Computed values

We ran r2SCAN meta-GGA on Mo2SiP (Pmc21) (1 + 1 superlattice) and found that its mean distance from Si to its 8 nearest neighbours is 2.557 Å.